DFT-HSE06 predicts that substitutional gallium on the aluminum site in theta-Al₂O₃ (ground-state configuration in each charge state) (remark: not checked against measurements) has a change in formation energy at a hydrostatic volume change of -1.5% (charge 0) of 47 meV, a change in formation energy at a hydrostatic volume change of +1.5% (charge 0) of -46 meV, a change in formation energy at -2% biaxial strain in the (001) plane (charge 0) of 81 meV, a change in formation energy at +2% biaxial strain in the (001) plane (charge 0) of -86 meV, a change in formation energy at -1% strain under uniaxial stress along [100] (charge 0) of 11 meV and a change in formation energy at +1% strain under uniaxial stress along [100] (charge 0) of -11 meV.